Calculated properties

Within HSE06 hybrid DFT, InZnRh$_2$V$_2$ [No. 99] is found to have a highest zone-centre vibration of the computed cell of 341.1 cm⁻¹.
MoZr$_2$HfN$_4$ [No. 47] was studied in GGA-PBEsol, where its density equals 9.490 g/cm³, its mean distance to the nearest neighbour equals 2.217 Å, its lattice constant a equals 3.154 Å, its lattice constant b equals 4.494 Å, its lattice constant c equals 6.333 Å and its mean distance from the Mo site to its 6 nearest neighbours equals 2.250 Å.